Computed values

- cubic TiC, P = 3 GPa: AM05 (remark: without LO-TO splitting) highest optical phonon frequency at Γ 557 cm^-1
- GaSb-I: DFT (LDA) V/N 28.1 Å3/atom
- orthorhombic HfNi2Si2 [#69]: PET-OMAD-S (machine-learned potential) V/N 13.3 Å3/atom
- trigonal BeCdSSe [#156]: DFT-PBEsol elastic constant C13 42.44 GPa, elastic constant C33 160.7 GPa, elastic constant C44 23.42 GPa, VRH Poisson's ratio 0.322, polycrystalline longitudinal elastic wave velocity v_l 4.528 km/s, polycrystalline transverse sound velocity 2.320 km/s
- trigonal MgZnSe2 [#156]: HSE06@PBE theoretical energy band gap 2.64 eV
- AuCu3-type YIn3, P = 6 GPa: DFT-PBEsol electron-phonon mass enhancement parameter λ 0.376, electronic MFP λ_e (T = 300 K) 11.97 nm
- rock-salt CaS [Fm-3m], -1.5% biaxial strain in the (001) plane: DFT-PBE hole effective mass m_h* harmonically averaged over directions 0.494 m0, E(ε) − E(0) 4.780 meV per atom, average of the two in-plane principal stresses (tension taken as positive) -2.271 GPa
- cubic Li2PtGa [#216]: PET-OMAD-S (machine-learned potential) (remark: without LO-TO splitting) highest optical phonon frequency at Γ 427 cm^-1